Within DFT-r2SCAN, extra H atom at an interstitial site near the amorphous ZrO2/amorphous Al2O3 interface (4.7 Å into the amorphous Al2O3 from interface 2, bonded to 1 O at charge +1, bonded to 2 Al at charge -1) (remark: one site in one model; shallow levels aren't counted; its depth differs with its charge) is found to have a stable defect charge at EF − EV = 0, with EV that of a-ZrO2 of 1 e and a charge state of lowest formation energy at the conduction band minimum of amorphous ZrO2 of -1 e.